Calculations on an isolated pair of neutral Ar and Pt atoms (lowest electronic state found, spin-unrestricted) with scalar-relativistic Hartree-Fock (remark: unlike r2SCAN's) yield a 2M_S at R = 2.2 Å of 2.
Calculations on interstitial Li at the (110) antiphase boundary in cubic GaSb (gallium antimonide) (F4̄3m, No. 216) (net charge +1 e) with r²SCAN (VASP) (remark: not checked against measurements) yield an E_seg at the most favorable fault site, negative for attraction to the fault of 0.011 eV and an E_seg at the most stable site near the fault, negative for binding of -0.043 eV.
With r²SCAN+rVV10, we obtain for the reaction AlCl3(g) → AlCl2* + Cl* (dissociative adsorption) at the two atoms of one dimer (bare Si and bare Si) on otherwise H-terminated Si(001)-(2×1) (2.36 nm² supercell) a change in the cell's outward dipole (with the products adsorbed, from the surface before the step) of -0.28 e Å.
With LDA on r²SCAN geometries, we obtain for slip by 1/2[1-10] on (111) in TiAl (P4/mmm) (under 3% compressive strain along the plane's normal, counting the work against that constant stress) (remark: not checked against measurements) a γ_us (normal and lateral relaxation) of 552 mJ/m².
With scalar-relativistic r²SCAN, we obtain for an isolated pair of neutral Co and Cs atoms (lowest electronic state found, the interaction energy over the bare nuclei's repulsion) (remark: not checked against measurements; r2SCAN's free Co atom has a configuration that isn't the lowest in CCSD(T)) a screening function at an interatomic distance of 1 Å of 0.00707, a screening function at an interatomic distance of 1.1 Å of 0.00480, a screening function at an interatomic distance of 1.2 Å of 0.00328, a screening function at an interatomic distance of 1.3 Å of 0.00223, a screening function at an interatomic distance of 1.4 Å of 0.00151 and a screening function at an interatomic distance of 1.5 Å of 0.00100.
Calculations on H2S adsorbed on bare Ru(0001) (coverage 0.99 per nm², reacted: split into S (on Ru) and 2 × H (on Ru), 2 S-H bonds opened) with vdW-DF2 (remark: the same calculation in r2SCAN+rVV10 missed its lab check; other products may be lower) yield an E_ads for reactive adsorption from the gas phase (negative if exothermic) of -2.72 eV.
With DFT (r2SCAN), we obtain for the 96 O atoms in amorphous InGaZnO4 of low density (5.24 g/cm³) (defect-free, quenched sample 2) (remark: not checked against measurements; a learned potential made the glass) an O 1s XPS binding energy shift from the all-O average (initial-state approximation, mean of the 17 sites bonded to 2 Ga and 1 Zn) of 0.04 eV, an O 1s XPS binding energy shift from the all-O average (initial-state approximation, mean of the 4 sites bonded to 1 Ga and 2 Zn) of -0.02 eV, an O 1s XPS binding energy shift from the all-O average (initial-state approximation, mean of the 7 sites bonded to 2 In and 1 Ga) of 0.10 eV, an average initial-state O 1s binding energy shift of the 7 atoms coordinated by 2 In, 1 Ga and 1 Zn relative to the overall O average of 0.08 eV, an O 1s XPS binding energy shift from the all-O average (initial-state approximation, mean of the 7 sites bonded to 2 In and 1 Zn) of -0.37 eV and an O 1s XPS binding energy shift from the all-O average (initial-state approximation, mean of the 10 sites bonded to 2 In and 2 Zn) of -0.01 eV.
Calculations on the Si vacancy (V_Si) in hafnon (HfSiO₄) (charge -3, spin 1/2, about Cs symmetry, nucleus: Hf with 8 O at 2.05 to 2.26 Å, 2.05 Å from the atom with the most spin) with PBEsol on HSE06 geometries (remark: this charge is never the stable one) yield a Voronoi spin population of the atom of -0.002 electrons.
With ωB97M-V/SMD//B3LYP-D4 with no outer waters, we obtain for the aqueous conversion of [Zn(C2H2O2S)(H2O)4] (octahedral, singlet, ligand bound by 1 carboxyl O and 1 thiol S) to [Zn(C2H2O2S)(H2O)3] (trigonal bipyramidal, singlet, ligand bound by 1 carboxyl O and 1 thiol S) (balanced by liquid water; ligand, in any protonation state: thioglycolate) (remark: not checked against measurements) a ΔG° at 25 °C of -10.2 kJ/mol.
With RPBE//r²SCAN+rVV10, we obtain for the removal of one surface atom as H2O(g) on initially clean amorphous Al₂O₃ after adsorption of 9.9 HF/nm² (1.11 nm² surface cell) (remark: not checked against measurements; a rebuilt layer, which a real surface needn't reach; an upper bound; one patch of a glass that a learned potential made; the slab may be too thin) a removal energy at the easiest site found, with any ligands taken from the surface of 0.27 eV.
Calculations on W on Al's site in a stack of amorphous Al2O3 between W(110) electrodes with 6.2 more O per nm² (interface 1, 2.4 Å from the electrode's outermost plane, site with 4 O neighbours, 8.8×10¹³ per cm²) with LAK (remark: one site in one model; includes another atom's leaving its site) yield a number of electrons transferred from the defect to the electrode (Bader) of 0.39 and a QTAIM atomic charge of W of 1.99 e.
With RPBE + transition-state theory with r²SCAN vibrations, we obtain for V_Al on Al-terminated P21/m AuAl(001) (ideal bulk cut, most stable termination, unit cell with β = 92°) (remark: the same calculation in r2SCAN missed its lab check on pure metals' adatoms; its lowest form is 2 × Al vacancy plus Al on Au's site plus Au on Al's site plus Al adatom; a lower form of the defect may exist; may depend on the cell's size; this ideal face wouldn't be stable in equilibrium) a log10 of the defect diffusivity along [010] in cm²/s at 300 °C of -7.1.
Calculations on gaseous [NiCl2]2 with r²SCAN-D4//PBE0-D3(BJ) (remark: a ground state's spin is unsure) yield an energy of the quintet relative to the singlet of 2.7 kJ/mol.
Calculations on the Cl–vacancy complex (Cl_C–V_Si) in 4H-SiC (4H polytype, charge 0, spin 1/2, on the hexagonal site of C and the quasi-cubic site of Si, about C1 symmetry, nucleus: Cl with 3 Si at 2.26 to 2.28 Å, part of the defect, 3.02 Å from the atom with the most spin) with r²SCAN on HSE06 geometries (remark: the isotropic part lacks core polarization; in a test radical the isotropic part was over 25% off the all-electron value) yield a ³⁵Cl isotropic hyperfine coupling constant of -3.44 MHz and a ³⁵Cl dipolar hyperfine constant T (A∥ = a_iso + 2T) of 0.73 MHz.
With DD-r²SCAN, we obtain for a Fe interstitial (Feᵢ) in zinc-blende SiGe (ordered-alloy cell, N↑ − N↓ equivalent to 3 μB with defect charge +1 and 2 μB with defect charge 0) a configuration-coordinate difference ΔQ between the q = +1 and q = 0 equilibrium geometries of 1.55 amu^½ Å and a largest atomic displacement between the +1 and 0 charge states of 0.12 Å.
With transition-state theory on HSE06-D3(BJ)//r²SCAN+rVV10, we obtain for MoO2Cl2 adsorbed on a full inhibitor layer of butylphosphonic acid (bound by BuPO3H2 + OH* → PC4H10O3* + H2O; 3.3 per nm²), less one molecule per cell, on OH-terminated amorphous HfO₂ (6.7 OH nm⁻²) (cell footprint 1.19 nm², gas pressure set to 10 Pa) (remark: not checked against measurements; one patch of a glass that a learned potential made; with estimated vibrations) a log10 of the equilibrium fractional coverage by the intact molecule at 400 °C, ignoring reactions of -5.0.
With rev-vdW-DF2, we obtain for the surface step Al(CH₃)₂ClI* + TiI₃* → Ti(CH₃)I₃* + Al(CH₃)ClI* on the aluminum-terminated (110) face of Al₃Ti (remark: this method missed its lab check; only an estimate, as no saddle converged) an E_TS − E_IS, with the reactants adsorbed separately as the initial state of 0.93 eV.
Calculations on AlH₂F* dissociation to AlH₂* + F* on the RhAl(110) surface exposing both Al and Rh with RPBE//rev-vdW-DF2 (remark: this method puts whole depositions too far uphill) yield a surface reaction energy ΔE, each adsorbate in its own cell of 1.21 eV.
With ωB97M-V/C-PCM//B3LYP-D4 with no outer waters, we obtain for the aqueous equilibrium [Cu(H2O)6]²⁺ + C4H2O4²⁻ ⇌ [Cu(C4H2O4)(H2O)3] + 3 H2O (ligand, in any protonation state: maleate) (remark: the same calculation in ωB97M-V/SMD missed its lab check) a log10 of the stability constant at 25 °C of 23.0.
With rev-vdW-DF2, we obtain for the band of the O-H stretch of OH bonded to Hf and Si (one mode per cell) at the reacting site after the step O-HfCl3* + H2O → O-HfCl2(OH)* + HCl (earlier: HfCl4 binds at O-H and loses Cl as HCl) on α-cristobalite SiO2(101) with 4.9 single silanols per nm² (1.6 nm² cell) (remark: the product may have lower forms) a mean internuclear distance r of the bonds taking part in the stretch of 0.979 Å.
Calculations on the gas-phase dissociative electron attachment e⁻ + TaF3(OH) → TaF2(OH)⁻ + F with B2GP-PLYP-D3(BJ)//ωB97X-D3(BJ) (remark: not checked against measurements) yield a thermochemical reaction threshold ΔE(0 K) of 5.23 eV.
With DFT (r2SCAN), we obtain for polar orthorhombic (Pca21) Hf0.5Zr0.5O2 with Zn on 3.12% of the cation sites and compensating vacancies on 1.56% of the O sites ((111) film at 0% biaxial strain, one quasi-random Zr16Hf15ZnO63 cell, single domain, axis 1 the long one and 3 along the polarization as counted from fluorite) (remark: not checked against measurements) an elastic stiffness coefficient c44 (Voigt notation) of 83 GPa, an elastic stiffness coefficient c55 (Voigt notation) of 78 GPa and an elastic stiffness coefficient c66 (Voigt notation) of 115 GPa.
Calculations on O-site C (C_O) in monoclinic Ga₂O₃ (O site with 3 Ga ligands, mean bond length 1.91 Å, net spin moment 1 μB when the charge is +3 and 0 μB when it is +2, metastable geometry at charge +2) with DFT (r2SCAN) (remark: it has rearranged away from the named sites; one charge is never the lowest (negative U); a lower electronic state was found; such energies were too low in their lab check) yield a Franck-Condon photoionization energy for electron release from charge +2 of 2.84 eV.
Calculations on an N atom (bonded to 2 C and Si, and to Al of the surface; one of 2 alike) of intact adsorbed SiH(NMe2)3 on clean NiAl(110) (areal coverage of 1.08 per square nanometer) with PBEsol ΔSCF on r²SCAN+rVV10 geometries (remark: not checked against measurements; at best metastable, as a reacted form is lower; the hole is probably overscreened in this small cell) yield a work-function-corrected N 1s BE shift (adsorbate-free surface Φ added) relative to N coordinated to 2 C and one Si in tris(dimethylamino)silane (TDMAS) vapor of 0.86 eV.
Calculations on the gas-phase dissociative electron attachment e⁻ + n-C3F7OCF=CF2 → CF3CFCF2OCFCF2⁻ (rearranged) + F (parent molecule: perfluoro(propyl vinyl ether)) with PBE0-D3(BJ)//ωB97X-D3(BJ) (remark: not checked against measurements) yield a thermochemical reaction threshold ΔE(0 K) of 1.49 eV.
With RPBE, we obtain for the Cu-doped Σ3 (111)[11̄0] coherent twin grain boundary of fcc Ir (solute coverage 1.3 atoms/nm²) (remark: the same calculation in r2SCAN missed its lab check) an impurity segregation energy at its preferred segregation site, relative to its preferred site in bulk iridium (negative if bound) of -0.20 eV.
With r²SCAN-D4//PBE0-D3(BJ), we obtain for the gas-phase reaction PEt2 → PEt + Et a bond dissociation enthalpy at 298 K of 256.5 kJ/mol.
With DFT (r2SCAN), we obtain for the Ta_Cu + B_i defect complex in cubic Cu (Fm3̄m, No. 225) (supercell of 108 sites, pair distance 2.16 Å, 4 shared host neighbours, B with 5 neighbouring Cu) a V_rel(pair) − ΣV_rel(isolated defects) of 0.9 Å^3, a largest displacement among the host lattice atoms of 0.35 Å, a QTAIM atomic charge q(Ta) of 1.22 e, a minimum Ta-Cu distance of 2.56 Å, an offset Δr(Ta) from the lattice site of 0.13 Å and a QTAIM atomic charge q(B) of -0.47 e.
Calculations on the reaction RuCp2 → C10H9Ru* + H* (by C-H scission; RuCp2 = bis(cyclopentadienyl)ruthenium) on amorphous WO₃ with an OH density of 4.1 nm⁻², as a model of native W oxide (cell footprint 1.46 nm², gas pressure set to 10 Pa) with transition-state theory on HSE06-D3(BJ)//r²SCAN+rVV10 (remark: r2SCAN+rVV10 missed its lab check on sticking probabilities; one patch of a glass that a learned potential made; the product can fall back, so it assumes a further step that takes 1 s; with estimated vibrations) yield a common logarithm of the net per-site reaction rate in s⁻¹ at 150 °C, competition from other reactions ignored of -14.7, a common logarithm of the net per-site reaction rate in s⁻¹ at 250 °C, competition from other reactions ignored of -14.4, a common logarithm of the net per-site reaction rate in s⁻¹ at 350 °C, competition from other reactions ignored of -14.1 and a common logarithm of the net per-site reaction rate in s⁻¹ at 450 °C, competition from other reactions ignored of -13.9.
Calculations on C on As's site in CuAu-I ordered InGaAs2 (P-4m2) (In and Ga in alternate (001) planes (the real alloy is mostly random), charge -1, C2v symmetry, local vibrational mode: the 2nd highest of 3) with RPBE at r²SCAN's lattice yield a harmonic vibrational frequency (64-site supercell, single k-point) of 537 cm-1.
Calculations on MoF2 adsorbed on Mo(110) with optB88-vdW//rev-vdW-DF2 (remark: the same calculation in rev-vdW-DF2 missed its lab check) yield a formation energy, ΔE_form, using solid Mo, HF gas and H₂ gas as references of -2.18 eV.
Calculations on oxygen interstitial (O_i) in a-In-Ga-Zn-O with In:Ga:Zn = 4:2:3 (at a site where it rests at charge 0 as a peroxide ion, with O bonded to Ga at 1.96 Å, In at 2.19 Å, and O bonded to In at 2.09 Å, Zn at 2.19 Å, In at 2.64 Å) with hybrid DFT (HSE06) (remark: a learned potential made the glass; not checked against measurements, and a related check on crystals missed; the RPA puts such levels lower in energy; one site in one model; includes a lasting rearrangement of the glass) yield a (2−/0) level's depth below the conduction band minimum of 1.04 eV.